Computed values

formula, case, theory, remark, harmonic normal-mode frequency [cm^-1]
α-cristobalite SiO2(101) with 4.9 single silanols per nm², "band of the O-H stretch of hydrogen-bonded OH bonded to Hf and Si (one mode per cell) at the reacting site before the step O-HfCl3* + tBuOH → O-HfCl2(OtBu)* + HCl (earlier: HfCl4 binds at O-H and loses Cl as HCl), 1.6 nm² cell", rev-vdW-DF2, such values missed their lab check in r2SCAN+rVV10, 3392